## reaction Ir(CH2CHCH2)3(g) + 51/2 H2O2(g) → Ir(s) + 9 CO2(g) + 33 H2O(g)
ωB97M-V with measured sublimation enthalpies results
remark: this method missed its lab check
reaction enthalpy at 298 K: -84.92 eV

## reaction IrH(PF3)4(g) + SiCl4(g) + 3/2 H2(g) → IrSi(s) + 4 PF3(g) + 4 HCl(g)
CCSD(T) with measured sublimation enthalpies and rev-vdW-DF2's formation energy of the solid results
reaction enthalpy at 298 K: 4.10 eV

## deposition of NbSi$_2$(s) from NbCl$_5$(g) and 9/2 SiH$_3$CH$_3$(g), releasing 5/2 SiCl$_2$(g), 27/4 H$_2$(g) and 9/2 CH$_3$(g)
CCSD(T) with measured sublimation enthalpies and rev-vdW-DF2's formation energy of the solid results
reaction enthalpy at 298 K: 9.55 eV

## the reaction Mo((CH3)3CN)2Cl2(g) + 1/2 N2H4(g) → Mo(s) + 2 CH3C(CH2)CH3(g) + H2(g) + 3/2 N2(g) + 2 HCl(g)
CCSD(T) with measured sublimation enthalpies results
reaction enthalpy at 298 K: 0.95 eV

## reaction Ru(C2H5)Cp(CO)2(g) + 5 NH3(g) → Ru(s) + C2H4(g) + 5 HCN(g) + 2 CO(g) + 8 H2(g)
CCSD(T) with measured sublimation enthalpies results
reaction enthalpy at 298 K: 9.70 eV

## reaction CoCp2(g) + 2 Al(CH3)2Cl(g) + 6 H2(g) → CoAl(s) + Al(CH3)Cl2(g) + 2 CH3CHCH2(g) + 2 C2H4(g) + CH3(g) + 2 CH4(g)
ωB97M-V with measured sublimation enthalpies and rev-vdW-DF2's formation energy of the solid results
remark: this method missed its lab check
reaction enthalpy at 298 K: -2.55 eV

## reaction MoO2Cl2(g) + 3 SiH3CH3(g) → MoSi2(s) + SiCl2(g) + 2 CO(g) + 15/2 H2(g) + CH3(g)
ωB97M-V with measured sublimation enthalpies and rev-vdW-DF2's formation energy of the solid results
remark: this method missed its lab check
reaction enthalpy at 298 K: 3.16 eV

## the reaction 2 WOF4(g) + 3 SiCl4(g) + 6 H2(g) → W(s) + WO2F2(g) + 3 SiF2(g) + 12 HCl(g)
ωB97M(2) with measured sublimation enthalpies results
remark: the same calculation in ωB97M-V missed its lab check
reaction enthalpy at 298 K: 9.08 eV

## reaction Ti(CH3CH(CH3)O)4(g) + 9/4 [Al(CH3)2Cl]2(g) → Al3Ti(s) + 3/2 AlCl3(g) + 4 CH3C(CH3)O(g) + 3 CH3CCH(g) + 19/2 H2(g)
ωB97M(2) with measured sublimation enthalpies and rev-vdW-DF2's formation energy of the solid results
remark: the same calculation in ωB97M-V missed its lab check
reaction enthalpy at 298 K: 16.66 eV

## reaction Rh(CH2CHCH2)3(g) + 18 HCOOH(g) → Rh(s) + 27 CO(g) + 33/2 H2(g) + 9 H2O(g)
ωB97M-V with measured sublimation enthalpies results
remark: this method missed its lab check
reaction enthalpy at 298 K: 15.58 eV

## the reaction TaF5(g) + 13/4 SiH3N(CH3)2(g) → TaSi2(s) + 5/4 SiF4(g) + 13/4 CH3NCH2(g) + 13/2 H2(g)
ωB97M(2) with measured sublimation enthalpies and rev-vdW-DF2's formation energy of the solid results
remark: the same calculation in ωB97M-V missed its lab check
reaction enthalpy at 298 K: 1.40 eV

## the reaction 3 Mo(C6H6)2(g) + 6 SiH2I2(g) → Mo3Si(s) + 6 C6H6(g) + SiI4(g) + 4 SiI2(g) + 6 H2(g)
ωB97M(2) with measured sublimation enthalpies and rev-vdW-DF2's formation energy of the solid results
remark: the same calculation in ωB97M-V missed its lab check
reaction enthalpy at 298 K: 0.59 eV

## the reaction NiCp2(g) + SiH4(g) → NiSi(s) + 2 CpH(g) + H2(g)
CCSD(T) with measured sublimation enthalpies and rev-vdW-DF2's formation energy of the solid results
reaction enthalpy at 298 K: -1.43 eV

## reaction 6 Pt(CH3)2(cod)(g) + 5 SiHCl3(g) → Pt6Si5(s) + 6 CH2CHCCH(g) + 12 C2H2(g) + 7 H2(g) + 12 CH3(g) + 15 HCl(g), cod: 1,5-cyclooctadiene
ωB97M(2) with measured sublimation enthalpies and rev-vdW-DF2's formation energy of the solid results
remark: the same calculation in ωB97M-V missed its lab check
reaction enthalpy at 298 K: 62.96 eV

## reaction Ru(CO)5(g) + 3 [AlH(CH3)2]2(g) → RuAl6(s) + 5 CO(g) + 6 CH3(g) + 6 CH4(g)
ωB97M(2) with measured sublimation enthalpies and rev-vdW-DF2's formation energy of the solid results
remark: the same calculation in ωB97M-V missed its lab check
reaction enthalpy at 298 K: 9.16 eV

## deposition of NiSi$_2$(s) from Ni(PF$_3$)$_4$(g) and 2/3 Si$_3$H$_8$(g), releasing 4 PF$_3$(g) and 8/3 H$_2$(g)
ωB97M-V with measured sublimation enthalpies and rev-vdW-DF2's formation energy of the solid results
remark: this method missed its lab check
reaction enthalpy at 298 K: -0.55 eV

## reaction W((CH3)3CN)2(N(CH3)2)2(g) + 2/3 Si3H8(g) → WSi2(s) + 2 CH3C(CH2)CH3(g) + 2 CH3NCH2(g) + 5/3 H2(g) + 2 NH3(g)
ωB97M(2) with measured sublimation enthalpies and rev-vdW-DF2's formation energy of the solid results
remark: the same calculation in ωB97M-V missed its lab check
reaction enthalpy at 298 K: 1.22 eV

## reaction 3 Al(C2H5)3(g) + IrF6(g) → IrAl(s) + 2 AlF3(g) + 9 C2H4(g) + 9/2 H2(g)
ωB97M-V with measured sublimation enthalpies and rev-vdW-DF2's formation energy of the solid results
remark: this method missed its lab check
reaction enthalpy at 298 K: -9.41 eV

## reaction RhH(PF3)4(g) + SiHCl3(g) + 1/2 H2(g) → RhSi(s) + 4 PF3(g) + 3 HCl(g)
ωB97M-V with measured sublimation enthalpies and rev-vdW-DF2's formation energy of the solid results
remark: this method missed its lab check
reaction enthalpy at 298 K: 2.17 eV

## reaction TiCl$_4$(g) + 2 Si$_2$H$_6$(g) → TiSi$_2$(s) + 2 SiCl$_2$(g) + 6 H$_2$(g), per TiCl$_4$ consumed
ωB97M-V with measured sublimation enthalpies and rev-vdW-DF2's formation energy of the solid results
remark: this method missed its lab check
reaction enthalpy at 298 K: 1.00 eV

## reaction Cu(hfac)2(g) + 3 Al(CH3)3(g) → CuAl(s) + 2 Al(hfac)(CH3)2(g) + 5 CH3(g), hfac: hexafluoroacetylacetonate
ωB97M(2) with measured sublimation enthalpies and rev-vdW-DF2's formation energy of the solid results
remark: the same calculation in ωB97M-V missed its lab check
reaction enthalpy at 298 K: 3.48 eV

## reaction 2 TaI5(g) + 11 [Al(CH3)2Cl]2(g) → Ta2Al(s) + 10 Al(CH3)2I(g) + 11 Al(CH3)Cl2(g) + 13 CH3(g)
CCSD(T) with measured sublimation enthalpies and rev-vdW-DF2's formation energy of the solid results
reaction enthalpy at 298 K: 32.66 eV